Simulation summary

DFT-r2SCAN predicts that Nb_Si in beta-silicon nitride (overall spin moment 2 μB when the defect charge is -1, 1 μB when it is -2) (remark: this method missed its lab check) has a transition level ε(-/2-) measured from the VBM of 4.47 eV and a transition level ε(-/2-) measured down from the CBM of 0.51 eV.
rev-vdW-DF2 predicts that Ge on S's site in free-standing monolayer GeS (puckered) (remark: the same atoms are lower as another defect; such values missed their lab check) has a transition level ε(+/0) measured from the VBM of -0.04 eV, a transition level ε(+/0) measured down from the CBM of 1.69 eV, a Fermi-level position of the +1/0 charge-state transition, with the vacuum level as zero of -5.19 eV, a transition level ε(0/-) measured from the VBM of 1.30 eV, a transition level ε(0/-) measured down from the CBM of 0.36 eV and a Fermi-level position of the 0/-1 charge-state transition, with the vacuum level as zero of -3.86 eV.
r2SCAN with HSE06 band edges predicts that Hf on Zr's site in ZrO2 (P42/nmc) (remark: spin-orbit coupling matters here, and is left out; less sure for a partly filled d or f shell; the carriers may be the host's own; a charge may not be stable; the host's gap may be too narrow) has a transition level ε(2+/0) measured from the VBM of 1.25 eV and a transition level ε(2+/0) measured down from the CBM of 4.46 eV.
DD-RSH-CAM predicts that Zr_Mo in 2H-molybdenum disulfide (remark: less sure for a partly filled d or f shell) has a transition level ε(0/-) measured from the VBM of 0.25 eV, a transition level ε(0/-) measured down from the CBM of 1.22 eV, a transition level ε(-/2-) measured from the VBM of 0.74 eV and a transition level ε(-/2-) measured down from the CBM of 0.73 eV.
rev-vdW-DF2 predicts that free-standing 2H-MoSe2 monolayer with an adsorbed Cu atom (remark: such values missed their lab check) has a transition level ε(+/0) measured from the VBM of 0.76 eV, a transition level ε(+/0) measured down from the CBM of 0.74 eV, a Fermi-level position of the +1/0 charge-state transition, with the vacuum level as zero of -4.78 eV, a transition level ε(0/-) measured from the VBM of 1.60 eV, a transition level ε(0/-) measured down from the CBM of -0.10 eV and a Fermi-level position of the 0/-1 charge-state transition, with the vacuum level as zero of -3.94 eV.
DFT-HSE06 gives Fe on In's site in bixbyite In2O3 (Ia-3) (on the In site with 6 O neighbours at a mean 2.19 Å, net spin 4 μB at charge +1 and 5 μB at charge 0) a transition level ε(+/0) measured from the VBM of 0.74 eV and a transition level ε(+/0) measured down from the CBM of 1.86 eV.
dielectric-dependent range-separated hybrid r2SCAN predicts that an adatom of Pd on free-standing monolayer PdSe2 (pentagonal) (remark: such values missed their lab check) has a transition level ε(+/0) measured from the VBM of 0.45 eV, a transition level ε(+/0) measured down from the CBM of 2.36 eV, a Fermi-level position of the +1/0 charge-state transition, with the vacuum level as zero of -5.85 eV, a transition level ε(0/-) measured from the VBM of 2.03 eV, a transition level ε(0/-) measured down from the CBM of 0.77 eV and a Fermi-level position of the 0/-1 charge-state transition, with the vacuum level as zero of -4.27 eV.
r2SCAN+rVV10 gives Mo-substitutional Mn in freestanding ML 2H-MoTe2 (remark: such values missed their lab check) a transition level ε(+/0) measured from the VBM of 0.25 eV, a transition level ε(+/0) measured down from the CBM of 0.93 eV, a Fermi-level position of the +1/0 charge-state transition, with the vacuum level as zero of -4.83 eV, a transition level ε(0/-) measured from the VBM of 0.84 eV, a transition level ε(0/-) measured down from the CBM of 0.33 eV and a Fermi-level position of the 0/-1 charge-state transition, with the vacuum level as zero of -4.23 eV.
DFT-HSE06 predicts that interstitial Ni in trigonal Te (P3121) (remark: an unsure finite-size correction; a lower state may be missing; spin-orbit coupling matters here, and is left out; less sure for a partly filled d or f shell; this method missed its lab check) has a transition level ε(+/0) measured from the VBM of 0.49 eV and a transition level ε(+/0) measured down from the CBM of 0.23 eV.
DD-RSH-CAM predicts that Mg_Si in 4H-silicon carbide (at the 2a Wyckoff position with 4 C nearest neighbours, average distance 1.88 Å) has a transition level ε(+/0) measured from the VBM of 0.46 eV and a transition level ε(+/0) measured down from the CBM of 2.88 eV.
DD-RSH-CAM predicts that interstitial W in HfZrO4 (P-1) (an ordered alloy) (remark: a lower state may be missing; spin-orbit coupling matters here, and is left out; less sure for a partly filled d or f shell; this method missed its lab check) has a transition level ε(2+/+) measured from the VBM of 4.52 eV, a transition level ε(2+/+) measured down from the CBM of 1.99 eV, a transition level ε(+/0) measured from the VBM of 5.07 eV and a transition level ε(+/0) measured down from the CBM of 1.44 eV.
r2SCAN with HSE06 band edges + a hydrogenic model with r2SCAN's band mass gives Ge on B's site in zinc-blende BP (F-43m) (remark: this method missed its lab check) a transition level ε(+/0) measured from the VBM of 1.91 eV and a transition level ε(+/0) measured down from the CBM of 0.06 eV.